Task: estimate the DFT-PBEsol result for zincblende SiC (remark: doubtful: it includes the strain energy of another functional's geometry).
Answer: total energy with respect to the R3m structure 1.22 meV per atom

Q: What does MACE-MPA-0 (machine-learned potential) give for Cu4GeSiO8 (space group I-4, no. 82)?
A: The E_f is -1.27 eV per atom.

Task: estimate the PET-MAD-S 1.6+D3(BJ) (machine-learned potential) result for CuLi2Sb (space group F-43m, no. 216) (remark: without LO-TO splitting).
Answer: maximum zone-center phonon frequency (no LO-TO splitting) 368 cm⁻¹

Q: What does DFT-PBEsol give for Ni2Pd2GeSi3 (space group Pm, no. 6)?
A: The electronic DOS in a window of about ±0.2 eV centered on the Fermi energy is 0.325 states/eV per atom.

Q: What does DFT-r2SCAN give for WHfO5 (space group Amm2, no. 38) (keeping the TiWO5 lattice)?
A: The theoretical E_gap is 0.17 eV.

Task: estimate the DFT-PBE result for Zr2Hf3CN4 (space group R3m, no. 160) (keeping the Hf3Ti2CN4 lattice).
Answer: theoretical E_gap 0.00 eV

Task: estimate the MACE-MPA-0 (machine-learned potential) result for ZnCd2MgO4 (space group Amm2, no. 38) ((001) plane strained biaxially by -2.4%).
Answer: mean atomic volume 14.3 Å³/atom

Q: What does DFT-PBE give for a 2D form of CaH2O2 (under an in-plane biaxial strain of -3%) (remark: without LO-TO splitting)?
A: The maximum zone-center phonon frequency (no LO-TO splitting) is 3815 cm⁻¹.